Crystal  Case  Functional  Remark  Result
CHF3 adsorbed on α-cristobalite SiO2(101) with 4.9 Si-CH3 per nm²  intact molecule, surface coverage 0.61 nm^-2  r2SCAN+rVV10  not checked against measurements  adsorbate binding energy E_b (more negative = stronger binding) -0.28 eV
HfI4 on Ru(0001)-(1×1)-H with H in fcc hollow sites  intact molecule, surface coverage 0.99 nm^-2  vdW-DF2  not checked against measurements  adsorbate binding energy E_b (more negative = stronger binding) -0.56 eV
adsorption of Rh(acac)3 on hydroxylated α-Al2O3(0001) carrying 15.3 bridging OH per nm²  intact molecule, surface coverage 0.73 nm^-2  HSE06-D3//r2SCAN+rVV10  not checked against measurements  adsorbate binding energy E_b (more negative = stronger binding) -1.05 eV
Rh(CH2CHCH2)3 on the (111) surface of rhodium  -  rev-vdW-DF2  this method missed its lab check  adsorption energy ΔE_ads (exothermic negative) -1.29 eV; energy of formation from Rh(s), CH4(g) and H2(g) 9.15 eV
HF on hydroxylated m-HfO2(-111) (2.3 terminal OH, 2.3 bridging OH, 2.3 H2O per nm²)  intact molecule, surface coverage 0.76 nm^-2  RPBE-D3//r2SCAN+rVV10  not checked against measurements; at best metastable, as a reacted form is lower in r2SCAN+rVV10  adsorbate binding energy E_b (more negative = stronger binding) -0.68 eV
Zr(NMe2)4 adsorbed on Si0.5Ge0.5(100)-(2×1), with one H on each dimer atom  intact molecule, surface coverage 0.82 nm^-2  RPBE-D3//r2SCAN+rVV10  not checked against measurements; one random arrangement of the alloy  adsorbate binding energy E_b (more negative = stronger binding) -0.65 eV
H2S adsorbed on H-terminated Si(100)-(2×1) with one H per dimer atom  intact molecule, surface coverage 0.85 nm^-2  RPBE-D3//r2SCAN+rVV10  not checked against measurements  adsorbate binding energy E_b (more negative = stronger binding) -0.18 eV
C2H6 on the (111) surface of iridium  -  r2SCAN+rVV10//rev-vdW-DF2  the same calculation in rev-vdW-DF2 missed its lab check  adsorption energy ΔE_ads (exothermic negative) -0.36 eV; formation energy w.r.t. CH4(g) + H2(g) 0.44 eV
Al(CH3CH(CH2)CH3)3 adsorbed on Al/Ni-terminated NiAl(110)  -  RPBE//rev-vdW-DF2  the same calculation in rev-vdW-DF2 missed its lab check; some starts fell apart, so it may be short-lived  adsorption energy ΔE_ads (exothermic negative) 0.62 eV; energy of formation from Al(s), CH4(g) and H2(g) 10.27 eV
O2 adsorbed on hydroxylated anatase TiO2(001), with 4.7 terminal OH per nm²  coverage 0.78 per nm², intact  rev-vdW-DF2//r2SCAN+rVV10  not checked against measurements; the real surface's reconstruction is left out  adsorbate binding energy E_b (more negative = stronger binding) -0.11 eV
Sn(NMe2)4 adsorbed on bare MgO(100)  intact molecule, surface coverage 0.71 nm^-2  HSE06-D3//r2SCAN+rVV10  not checked against measurements  adsorbate binding energy E_b (more negative = stronger binding) -2.19 eV
atomic F on Si-precovered Mo(110) (14.3 Si/nm²)  in-plane cell area 1.12 nm²  rev-vdW-DF2  this method missed its lab check on clean surfaces  adsorption energy ΔE_ads (exothermic negative) -5.13 eV; shift in adsorption energy vs. the clean surface (positive if weaker) 0.06 eV
SiH3I adsorbed on Si-terminated NbSi2(10-12)  -  rev-vdW-DF2  this method missed its lab check; some starts fell apart, so it may be short-lived  adsorption energy ΔE_ads (exothermic negative) -0.51 eV; formation energy referenced to gas-phase SiH4, HI and H2 -1.17 eV
Si2Cl6 adsorbed on a β-Si3N4(0001) surface terminated with 6.0 NH2 nm⁻² and 6.0 NH nm⁻²  intact molecule, surface coverage 0.67 nm^-2  rev-vdW-DF2//r2SCAN+rVV10  not checked against measurements  adsorbate binding energy E_b (more negative = stronger binding) -0.69 eV
N2O/monolayer MoS2, freestanding  intact molecule, surface coverage 0.72 nm^-2  r2SCAN+rVV10  not checked against measurements  adsorbate binding energy E_b (more negative = stronger binding) -0.18 eV
Ta(NMe2)5 adsorbed on fluorinated monoclinic ZrO2(-111), with 18.0 F per nm²  coverage 0.75 per nm², intact  RPBE-D3//r2SCAN+rVV10  not checked against measurements; the surface is metastable, as it has a lower form; a bond of the surface opens  adsorbate binding energy E_b (more negative = stronger binding) -1.91 eV
Me2S adsorbed on bare Cu(111)  coverage 1.14 per nm², intact  r2SCAN+rVV10  this method missed its lab check  adsorbate binding energy E_b (more negative = stronger binding) -1.08 eV
CH3OH on the (111) surface of platinum  -  r2SCAN+rVV10//rev-vdW-DF2  the same calculation in rev-vdW-DF2 missed its lab check  adsorption energy ΔE_ads (exothermic negative) -0.74 eV; formation energy referenced to gas-phase CH4, H2O and H2 0.54 eV
CO2/RhSi(011) (MnP-type, Si-terminated, axes b < a < c)  -  optB88-vdW//rev-vdW-DF2  the same calculation in rev-vdW-DF2 missed its lab check  adsorption energy ΔE_ads (exothermic negative) -0.77 eV; formation energy referenced to gas-phase H2O, CH4 and H2 1.10 eV
ZnEt2 adsorbed on hydroxylated bixbyite Y2O3(111), with 3.1 bridging OH per nm²  intact molecule, surface coverage 0.52 nm^-2  RPBE-D3//r2SCAN+rVV10  not checked against measurements  adsorbate binding energy E_b (more negative = stronger binding) -1.03 eV
SiH2Cl2 adsorbed on the SiCl-precovered Si-terminated CoSi2(111) surface (5.4 SiCl/nm²)  in-plane cell area 1.12 nm²  optB88-vdW//rev-vdW-DF2  the same calculation in rev-vdW-DF2 missed its lab check on clean surfaces  adsorption energy ΔE_ads (exothermic negative) -0.66 eV; shift in adsorption energy vs. the clean surface (positive if weaker) -0.22 eV
NH2 adsorbed on Cl-terminated Ge(100)-(2×1) with one Cl per dimer atom  intact molecule, surface coverage 0.78 nm^-2  r2SCAN+rVV10  not checked against measurements; at best metastable, as a reacted form is lower in r2SCAN+rVV10; a bond of the surface opens  adsorbate binding energy E_b (more negative = stronger binding) -1.62 eV
SiHF3/NiSi(111) with mixed Ni/Si termination  -  r2SCAN+rVV10//rev-vdW-DF2  the same calculation in rev-vdW-DF2 missed its lab check  adsorption energy ΔE_ads (exothermic negative) -0.28 eV; formation energy referenced to gas-phase HF, SiH4 and H2 -4.43 eV
SiF4 adsorbed on Si-terminated IrSi(011) (axes b < a < c)  -  rev-vdW-DF2  this method missed its lab check  adsorption energy ΔE_ads (exothermic negative) -0.24 eV; formation energy referenced to gas-phase HF, SiH4 and H2 -5.39 eV